First-principles data

[DD-RSH-CAM] C-type scandium(III) oxide, Pd substituting for Sc, substitutional site 8a, coordination number 6 with O ligands, mean bond length at the site 2.12 Å: nearest-neighbor Pd-O distance (charge state +1) = 2.00 Å, magnitude of the Pd displacement from its lattice site for defect charge +1 = 0.00 Å, nearest-neighbor Pd-O distance (charge state 0) = 2.04 Å, magnitude of the Pd displacement from its lattice site for defect charge 0 = 0.00 Å, nearest-neighbor Pd-O distance (charge state -1) = 2.24 Å, magnitude of the Pd displacement from its lattice site for defect charge -1 = 0.00 Å